Computed values

Q: What does DFT (PBEsol) give for MgHg4O5 [I4/m, tetragonal]?
A: The ΔH_f is -0.72 eV/atom.

Q: What does HSE06 hybrid DFT give for magnesium methanide [Fm-3m, cubic]?
A: The ΔH_f is 0.21 eV/atom.

Q: What does HSE06 hybrid DFT give for MoCo3Ni4 [I4/mmm, tetragonal] (remark: doubtful: it includes the strain energy of another functional's geometry)?
A: The ΔH_f is 0.00 eV/atom.

Q: What does rVV10 give for a sheet of HfTaSnSe6 [Cm] (1 layer)?
A: The ΔH_f is -0.64 eV/atom.

Q: What does MACE-MPA-0 (machine-learned potential) give for Zr6C2N3O [C2/m, monoclinic]?
A: The ΔH_f is -1.67 eV/atom.

Task: estimate the vdW-DF-cx result for Ge2SbTe2Se [Pm] (remark: doubtful: it includes the strain energy of another functional's geometry).
Answer: ΔH_f -0.05 eV/atom

Task: estimate the HSE06 hybrid DFT result for BAl4PSb2As2 [Pm, monoclinic] (remark: doubtful: it includes the strain energy of another functional's geometry).
Answer: ΔH_f -0.23 eV/atom

Task: estimate the r2SCAN+D3(BJ) result for Cs2LiAgBr4 [P4mm, tetragonal].
Answer: ΔH_f -1.72 eV/atom